Computed values

Crystal & System & Theory & Remark & Desorption energy of the gaseous product [eV] \\
\hline
amorphous SiO$_{2}$ with 4.1 × 10¹⁴ Si-CH$_{3}$ groups/cm² & etch step (*O)3Si(CH3) + HF(g) + HF(g) → (*O)2SiF(CH3) + *OH + HF(g) (HF breaking the Si-O back bond, with a second HF as the proton's relay), at the Si that starts bonded to O at 1.61, O at 1.64, O at 1.66 and C at 1.84 Å, whose 1.66 Å bond breaks, 1.45 nm² cell & RPBE//r²SCAN+rVV10 & not checked against measurements; a better way to the gas may need less; may include the release of crowding strain; one patch of a glass that a learned potential made; one site of one small amorphous model & 0.09 \\